Simulation summary

## Al(C₂H₅)I₂ adsorbed on Al/Cu-terminated θ-CuAl₂(101)
detailed balance with unit sticking on optB88-vdW//rev-vdW-DF2 results
remark: the same calculation in rev-vdW-DF2 missed its lab check on binding energies; some starts fell apart, so it may be short-lived
log10 of the desorption rate constant in s⁻¹ (200 °C): -1.8
log10 of the desorption rate constant in s⁻¹ (300 °C): 1.5
log10 of the desorption rate constant in s⁻¹ (400 °C): 3.8